Computed values

Formula, Space group, System, Method, Remark, E_form [eV per atom]
chalcopyrite-type SnZnSb2, -, -, DFT-PBEsol, -, -0.02
CuLiGeSe3, "P1, triclinic", 1:1 superlattice, DFT-r2SCAN, doubtful: it includes the strain energy of another functional's geometry, -0.60
WCrB8, "Pmn21, orthorhombic", 2:2 superlattice, DFT-r2SCAN, -, -0.17
Mn4ZrLa, "F-43m, cubic", 1:1 superlattice, PET-OMat-S (machine-learned potential), -, 0.09